When a Fe interstitial defect (Fe_i) in YAG (Al5Y3O12) in Ia-3d is calculated with DD-RSH-CAM (remark: a lower state may be missing; this method missed its lab check on levels), the E_ZPL (electron capture, initial charge +3) is 4.63 eV, the reorganization energy for electron capture by the q = +3 defect is 1.29 eV, the avg. phonon energy (e⁻ capture at q = +3) is 79 meV, the lower bound on the HR factor for electron capture at charge +3 is 16.4, the classical barrier for nonradiative electron capture in the +3 charge state is 2.16 eV and the PL band maximum ħω_max for radiative capture of a CBM electron in charge state +3 is 3.34 eV.

We ran r2SCAN with HSE06 band edges + a polaron self-interaction correction on a P interstitial defect (P_i) in rhombohedral TiBaO3 (remark: a lower state may be missing) and found that its zero-phonon energy for hole capture at a centre of charge +2 is 3.50 eV, its relaxation energy for hole capture in charge state +2 is 0.81 eV, its average phonon energy for hole capture in charge state +2 is 87 meV, its Huang–Rhys factor S (lower bound, hole capture, q = +2) is 9.3, its classical barrier for nonradiative hole capture in charge state +2 is 2.24 eV and its emission FWHM at room temperature for hole capture in charge state +2 is 0.65 eV.

We ran r2SCAN with HSE06 band edges on Mo at the Mg position (Mo_Mg) in ZnMgO2 in Pmc21 (ordered phase of the alloy) (remark: an unsure finite-size correction) and found that its E_ZPL (electron capture, initial charge +3) is 2.55 eV, its reorganization energy for electron capture by the q = +3 defect is 0.96 eV, its avg. phonon energy (e⁻ capture at q = +3) is 78 meV, its lower bound on the HR factor for electron capture at charge +3 is 12.3, its classical barrier for nonradiative electron capture in the +3 charge state is 0.65 eV and its spectral width of the emission at room temperature (e⁻ capture, initial q = +3) is 0.68 eV.

When Ce on Sc's site in ScAl7N8 in Cm (an ordered alloy) is calculated with DD-RSH-CAM (remark: not checked against measurements), the zero-phonon energy for hole capture at a centre of charge 0 is 3.55 eV, the relaxation energy for hole capture in charge state 0 is 0.93 eV, the average phonon energy for hole capture in charge state 0 is 85 meV, the Huang–Rhys factor S (lower bound, hole capture, q = 0) is 10.9, the classical barrier for nonradiative hole capture in charge state 0 is 1.85 eV and the free-to-bound emission peak (radiative hole capture, initial q = 0) is 2.62 eV.

We ran r2SCAN with HSE06 band edges on a Mn interstitial defect (Mn_i) in zircon-type HfSiO4 (remark: a lower state may be missing) and found that its zero-phonon energy for hole capture at a centre of charge +1 is 4.15 eV, its relaxation energy for hole capture in charge state +1 is 0.97 eV, its average phonon energy for hole capture in charge state +1 is 69 meV, its Huang–Rhys factor S (lower bound, hole capture, q = +1) is 14.0, its classical barrier for nonradiative hole capture in charge state +1 is 2.60 eV and its emission FWHM at room temperature for hole capture in charge state +1 is 0.66 eV.

When Sr at the In position (Sr_In) in Al7InN8 in Cm (ordered phase of the alloy) is calculated with HSE06 (remark: not checked against measurements), the E_ZPL (electron capture, initial charge 0) is 3.06 eV, the reorganization energy for electron capture by the q = 0 defect is 0.83 eV, the avg. phonon energy (e⁻ capture at q = 0) is 70 meV, the lower bound on the HR factor for electron capture at charge 0 is 11.9, the classical barrier for nonradiative electron capture in the 0 charge state is 1.51 eV and the PL band maximum ħω_max for radiative capture of a CBM electron in charge state 0 is 2.23 eV.

When Pd at the Mg position (Pd_Mg) in CdMg3Te4 in P-43m (ordered phase of the alloy) is calculated with DD-RSH-CAM, the E_ZPL (electron capture, initial charge 0) is 1.96 eV, the reorganization energy for electron capture by the q = 0 defect is 0.26 eV, the avg. phonon energy (e⁻ capture at q = 0) is 22 meV, the lower bound on the HR factor for electron capture at charge 0 is 11.8, the classical barrier for nonradiative electron capture in the 0 charge state is 2.72 eV and the PL band maximum ħω_max for radiative capture of a CBM electron in charge state 0 is 1.69 eV.

We ran DD-RSH-CAM on Zr at the Zn position (Zr_Zn) in ZnMgSe2 in P-4m2 (ordered phase of the alloy) and found that its zero-phonon energy for hole capture at a centre of charge +1 is 1.90 eV, its relaxation energy for hole capture in charge state +1 is 0.41 eV, its average phonon energy for hole capture in charge state +1 is 30 meV, its Huang–Rhys factor S (lower bound, hole capture, q = +1) is 13.9, its classical barrier for nonradiative hole capture in charge state +1 is 1.36 eV and its free-to-bound emission peak (radiative hole capture, initial q = +1) is 1.49 eV.